Computed values

Q: What does r2SCAN+rVV10 give for PbI2 (P-3m1)?
A: The lowest exciton binding energy including phonon screening is 0.0601 eV, the lowest-exciton radius r_exc including lattice polarization is 11.9 Å, the phonon energy ħω below which 90% of the lattice screening arises is 15 meV, the relative lowering of the ground-state exciton binding energy by lattice polarization is 49 % and the ratio E_b/ħω_ph for the direct exciton and the highest-frequency polar phonons is 3.95.

Q: What does DFT (r2SCAN) give for defect chalcopyrite ZnGa2Se4 (I-4)?
A: The lowest exciton binding energy including phonon screening is 0.0201 eV, the lowest-exciton radius r_exc including lattice polarization is 35.7 Å, the relative lowering of the ground-state exciton binding energy by lattice polarization is 43 % and the phonon energy ħω below which 90% of the lattice screening arises is 34 meV.